Simulation summary

compound & symmetry & system & method & remark & result \\
\hline
α-Al2O3 & R-3c & C on O's site next to Zn on Al's site, charge +2, C1 symmetry, local vibrational mode: the 2nd highest of 2, an asymmetric O-C-O stretch & PBEsol at r2SCAN's lattice & its lab check passed, but had no case like this & harmonic wavenumber 946 cm⁻¹ \\
α-cristobalite SiO2(101), 2.4 nm⁻² OSiMe3 + 2.4 nm⁻² OH & - & recoil ejection of OH from the surface, kick along the outward normal to the group OH as a whole, which has 1 O-Si bond to the surface and whose O lies 4.38 Å below the highest atom, 1.63 nm² cell at 0 K & r2SCAN+rVV10 on r2SCAN geometries & not checked against measurements & unrelaxed removal energy of neutral OH (all atoms fixed) 6.11 eV \\
near-interface H interstitial at coherently strained In0.5Ga0.5As on InP(001) & - & 3.4 Å into the InP from interface 1, bonded to 1 P at charge +1, bonded to 1 In at charge -1 & HSE06 & one site in one model; one charge is only metastable; its depth differs with its charge; this method missed its lab check; includes rebonding & vertical charge transition level above the In0.5Ga0.5As VBM (charge 0 → +1) 0.43 eV; lattice relaxation energy following the vertical 0 → +1 transition 0.70 eV; mass-weighted distortion ΔQ (+1/0) 9.6 amu^½ Å \\
hexagonal GaN & - & Ga-site Mg paired with Ga-site Fe, charge 0, spin 2, about Cs symmetry, nucleus: Ga with 4 N at 1.94 to 1.97 Å, 3.2 Å from the atom with the most spin, mean of 2 alike & PBEsol on HSE06 geometries & the isotropic part lacks core polarization & isotropic hf interaction constant a of ⁶⁹Ga 12.2 MHz; ⁶⁹Ga anisotropic hyperfine parameter b (A∥ = a + 2b) 1.42 MHz \\
reaction Rh(CH2CHCHCH2)(Cp)* → Rh(CH2CHCHCH2)* + (Cp)* on Rh(211) precovered with 1.7 (Cp) per nm² & - & 1.78 nm² cell & r2SCAN+rVV10//rev-vdW-DF2 & the same calculation in rev-vdW-DF2 missed its lab check on clean surfaces' barriers; the layer rearranges into a higher form than its reference, and a lower one may exist; the search may have missed a lower arrangement of the layer; the slab's lower magnetic state isn't used & barrier height from the adsorbed reactant to the transition state 0.20 eV; energy of the activated complex relative to the reactant in the gas phase -3.13 eV \\
gaseous NiMe2(cod) & - & name: (1,5-cyclooctadiene)dimethylnickel & G0W0@ωB97X-D3(BJ)//ωB97X-D3(BJ) & not checked against measurements & binding energy of occupied level 7 counted down from the HOMO, degenerate levels counted once 10.1 eV; binding energy of occupied level 8 counted down from the HOMO, degenerate levels counted once 10.9 eV; binding energy of occupied level 9 counted down from the HOMO, degenerate levels counted once 11.8 eV; binding energy of occupied level 10 counted down from the HOMO, degenerate levels counted once 11.9 eV; binding energy of occupied level 11 counted down from the HOMO, degenerate levels counted once 12.3 eV; binding energy of occupied level 12 counted down from the HOMO, degenerate levels counted once 12.4 eV \\
Si–O bond-breaking reaction of the SiO2 model cluster Si(OSiH3)3-OSiH3 with HF and HCl in water & - & 3 further explicit waters, etchant at 1 mol/L, its parts already together, associative path & ωB97M-V/SMD//B3LYP-D4 & this method missed its lab check & largest free energy barrier at 25 °C measured from the reactants or any preceding minimum 67.4 kJ/mol; common logarithm of the transition-state theory (TST) rate per bond per second with 1 molar pre-associated etchant at 25 °C 1.0 \\
Ga_Si point defect close to the interface of amorphous SiO2 on amorphous InGaZnO4 & - & 1.8 Å into the amorphous SiO2 from interface 2, at a site bonded to 4 O & r2SCAN & one site in one model; shallow levels aren't counted & most stable charge state over the full EF range of the a-InGaZnO4 bandgap -1 e \\
Ir(MeCp)(cod) adsorbed on Ir(211) precovered with 1.1 (MeCp) per nm² & - & 1.82 nm² cell, cod: 1,5-cyclooctadiene & RPBE//rev-vdW-DF2 & the same calculation in rev-vdW-DF2 missed its lab check on clean surfaces; an adsorbate's ring lies on the surface, and has nearly left its metal; it binds differently on the clean surface & weakening of adsorption relative to the clean surface (positive if weaker) 0.82 eV \\
amorphous In-Ga-Zn oxide (In:Ga:Zn = 1:4:1) & - & In atom (bonded to 4 O at 2.00 to 2.09 Å), defect-free, quenched sample 6 & LAK on r2SCAN geometries & such values missed their lab check, which had only other elements; a learned potential made the glass & ¹¹⁵In C_Q 184 MHz \\
the reaction MoH2(EtCp)2* + H* → MoH(EtCp)2* + H2* on Mo(110) precovered with 9.1 H per nm² & - & 1.75 nm² cell & harmonic transition-state theory on optB88-vdW//rev-vdW-DF2 & the same calculation in rev-vdW-DF2 missed its lab check on clean surfaces' barriers; an adsorbate's ring lies on the surface, and has nearly left its metal; the barrier may be too high, as the path starts above the reactants' lowest state; may be too fast, as any rise to the separated fragments isn't counted & log10 of the forward rate constant in s⁻¹ at 200 °C, per site at unit coverages -11.3; log10 of the forward rate constant in s⁻¹ at 300 °C, per site at unit coverages -7.0; log10 of the forward rate constant in s⁻¹ at 400 °C, per site at unit coverages -4.0 \\
a regular O atom (as a self-trapping site) near the interface of amorphous Al2O3 on amorphous InGaZn4O7 & - & 3.0 Å into the amorphous Al2O3 from interface 1, at a site bonded to 2 Al & HSE06 & one site in one model; the glass itself may hold the carrier; this method missed its lab check & unrelaxed trap level (+1 → 0, initial-state geometry) above the valence band top of amorphous InGaZn4O7 1.70 eV; lattice relaxation energy following the vertical +1 → 0 transition 1.60 eV; mass-weighted distortion ΔQ (+1/0) 3.3 amu^½ Å \\
bare Al(111) & - & surface Al atom (bonded to 7 Al, and to Cl of the adsorbate; 0.3 Å above the adsorbate-free surface's top heavy atom) beside intact adsorbed WCl5, coverage 0.91 per nm² & PBEsol ΔSCF on r2SCAN+rVV10 geometries & its lab check passed, but had no case like this; may be in another magnetic state & binding energy of the Al 2p3/2 photoemission line (zero at the Fermi level, calibrated using one measured line) 72.99 eV; ΔEB(Al 2p3/2) relative to the substrate line 0.35 eV \\
alpha-quartz GeO2 & - & Pd at an interstitial site, in the lowest form on its migration path & HSE06 & a rival form or path lies close; not checked against measurements & lowest principal elastic dipole moment at charge 0 (positive sign: defect expands the lattice) 2.2 eV; middle principal value of the elastic dipole tensor Pij at q = 0 (positive = expands the crystal) 3.8 eV; largest eigenvalue of the defect force-dipole tensor at charge 0 (positive when the defect expands the lattice) 8.2 eV \\
Sb-site-doped InSb (F-43m) with 2.3×10²⁰ S atoms per cm³ (1.56% of that sublattice) & - & periodic array of neutral dopants, at the undoped r2SCAN+rVV10 lattice, no spin-orbit coupling & LAK on r2SCAN geometries & not checked against measurements & doping-induced shift of the lowest level of the split conduction band edge -0.144 eV; lowest-sublevel spectral weight of the split conduction band minimum (CBM) 84 %; E(2nd-lowest split CBM level, doped) − E_CBM(undoped) 0.405 eV; spectral weight of the second-lowest CBM-derived level 12 % \\
initially bare diamond(100), with symmetric dimers (2×1), after adsorbing 15.8 HF per nm² & - & removal of one surface atom as CF(g), 1.01 nm² cell & rev-vdW-DF2//r2SCAN+rVV10 & not checked against measurements; an upper bound; r2SCAN+rVV10's magnetism here may be an artefact & lowest removal energy found among the sites, with any ligands supplied by the surface 9.00 eV \\
diffusion of the interstitial N along the coincidence interface of tetragonal WSi2(110) with Ti-terminated TiN(111) & - & matched at 4:9 surface cells, rotated by 0.2°, TiN strained by 1.2% and 0.4% & PBEsol & the same calculation in r2SCAN missed its lab check; an idealized interface & E_segr vs the same defect in bulk WSi2 (<0 = bound) -3.56 eV \\
amorphous In-Ga-Zn-O (In:Ga:Zn = 1:1:4) & - & Zn atom (bonded to 5 O; 2.43 Å from the defect) at interstitial H (charge +1; as a hydroxyl; nearest metals Zn at 2.4 Å, Zn at 2.4 Å, Zn at 2.4 Å, Zn at 2.6 Å and In at 2.7 Å) & r2SCAN & not checked against measurements; a learned potential made the glass; includes a lasting rearrangement of the glass; without the cell's charged background, about 0.2 eV higher per unit of positive charge; with the core hole its sign may differ & initial-state zinc 1s core-electron binding energy minus its mean value in the film without defects -0.47 eV; initial-state Zn 1s core-level shift (CLS) from the same atom's binding energy in the pristine structure 0.10 eV \\
wurtzite AlN & P63mc & Li on Al's site next to O on N's site, charge +1, spin 1, about Cs symmetry, nucleus: N with 4 Al at 1.88 to 1.90 Å, 2.93 Å from the atom with the most spin, mean of 2 alike & DD-PBE0 on HSE06 geometries & - & ¹⁴N Fermi contact hyperfine constant 1.26 MHz; nitrogen-14 anisotropic hyperfine parameter (A∥ − a)/2 1.19 MHz; ¹⁴N nuclear quadrupole coupling constant 0.19 MHz; net unpaired spin inside the atomic Voronoi polyhedron 0.040 electrons \\
the reaction AlH3(N(CH3)3)* → AlH3* + N(CH3)3* on Al-terminated NiAl(100) & - & - & rev-vdW-DF2 & this method missed its lab check & barrier height from the adsorbed reactant to the transition state 1.04 eV; energy of the activated complex relative to the reactant in the gas phase -1.75 eV \\
bare Cu(100) slab & - & C atom (in C6H16NSi; bonded to 3 H and C; one of 4 alike) of reacted SiH3(NiPr2) (split into C6H16NSi (on Cu) and H (on Cu)), coverage 0.99 per nm² & r2SCAN+rVV10 & other products may be lower & d(C–H) 1.09 Å; bonded C–C distance 1.52 Å; height h above the top non-H atom of the adsorbate-free slab 4.4 Å \\
reaction TiF4* → TiF3* + F* on Al-terminated Al3Ti(110) precovered with 7.1 CH3 per nm² & - & 1.4 nm² cell & rev-vdW-DF2 & the layer has a lower arrangement that the search missed; counts from the reactant's rearranged layer; the top may be too high, as its layer is in a higher form than the reactant's; the search may have missed a lower arrangement of the layer; the layer is metastable & r(Ti···F) of the scissile bond in the transition structure 2.47 Å; transition-state imaginary-mode wavenumber with immobile slab atoms, sign dropped 44 cm⁻¹; net atomic Bader charges summed over the adsorbate in the transition state -1.75 e; change in forward activation energy on including zero-point energy 0.00 eV \\
the gas-phase protolysis Ga(CH3)2Cl + HCl → Ga(CH3)Cl2 + CH4 & - & - & r2SCAN-D4//ωB97X-D3(BJ) & the same calculation in ωB97M-V missed its lab check on activation energies & activation enthalpy ΔH‡ at 298 K for the singlet pathway from isolated reactants 17.2 kJ/mol \\
polar Pca2₁ Hf0.5Zr0.5O2 with cation-site fractions of 6.25% La and 6.25% P & - & stress-free, one quasi-random Hf14Zr14La2P2O64 cell, lowest unconstrained path found for polarization reversal in 32 formula units & PBEsol & not checked against measurements; the polar phase is strongly distorted; a more distorted form of the stress-free polar phase is lower; the path passes a structure below both polar states; its saddle is one of uniform reversal & ferroelectric switching barrier 4.4 meV per formula unit \\